{"formula": "F-decorated O vacancy near the interface of amorphous HfO₂ on amorphous InGaZn₄O₇", "case": "5.4 Å into the a-HfO₂ from interface 1", "xc": "HISS", "remark": "one site in one model; shallow levels aren't counted", "stable charge state q for any EF in the a-InGaZn₄O₇ gap [e]": 1}
{"formula": "near-interfacial V_O in an amorphous Al₂O₃/InGaZn₄O₇ bilayer, both layers amorphous", "case": "within a-Al₂O₃, 3.9 Å beyond interface 2, first shell of 4 Al", "xc": "hybrid DFT (HSE06)", "remark": "one site in one model; shallow levels aren't counted; a nearby site is lower; a lower state of another sort isn't counted; a lower structure may be missing", "stable charge state q for any EF in the a-InGaZn₄O₇ gap [e]": 2}